Computed values

Compound & System & Theory & Remark & Mean bond length in cation layer 1 (counted from the surface, mean of both faces) [Å] & Mean bond length in cation layer 2 (counted from the surface, mean of both faces) [Å] & Mean bond length in cation layer 3 (counted from the surface, mean of both faces) [Å] \\
\hline
freestanding Hf$_{0.5}$Zr$_{0.5}$O$_{2}$ membrane with (110) faces and 6 cation layers, derived from the tetragonal P42/nmc polymorph & Miller indices referred to a 3.6 × 3.6 × 5.2 Å cell, alternating Hf and Zr planes, 2 O replaced by NH per 26 Å² cell on each surface & r2SCAN+rVV10 & not checked against measurements; it may have no barrier to the lower form; only metastable & 2.091 & 2.151 & 2.144 \\
a free-standing (110) film of 6 cation layers cut from tetragonal (P42/nmc) ZrO2 & indexed on a 3.6 × 3.6 × 5.2 Å cell, with 1 HCl taken up on each face per 26 Å² cell & r2SCAN+rVV10 & not checked against measurements; the film left that phase as it relaxed, and what it became depends on the search & 2.155 & 2.129 & 2.134 \\